Calculated properties

crystal  symmetry  functional  result
cubic Mn$_3$AlC  Pm$\bar{3}$m, No. 221  r2SCAN meta-GGA  d(log moment)/d(log volume) 1.02; bulk modulus B 116 GPa
Mg3Ga4Ge2  P-62m  r2SCAN meta-GGA  magnitude of C$_Q$(Ge) 31.3 MHz; highest nuclear quadrupole resonance frequency of germanium 5.21 MHz